Simulation summary

formula & case & functional & remark & electron affinity χ [eV] \\
\hline
ordered InSe0.5S0.5 & freestanding sheet, +2.4% equibiaxial in-plane strain & LDA & doubtful & 4.96 \\
GeSe & sheet & HSE06 & - & 3.19 \\
Bi2Se3 & freestanding sheet & r2SCAN+D3(BJ) & - & 4.96 \\
GeSb2Se2Te2 & freestanding sheet & LDA & doubtful & 4.12 \\
BiAsTa2O4S4 & freestanding sheet & HSE06 & doubtful & 3.73 \\
NiO8Cl2 & sheet & PBE & - & 6.11 \\
Bi2Br3I3 & sheet & r2SCAN & doubtful & 4.01 \\
WTe2 & freestanding sheet & r2SCAN & - & 3.74 \\